{"compound": "Pb3CrO6", "space_group": "P21/m", "method": "Meep, on r2SCAN+U with the gap of HSE06", "wire-grid extinction ratio at 248 nm [dB]": 20.9, "wire-grid transmittance at 248 nm [%]": 53}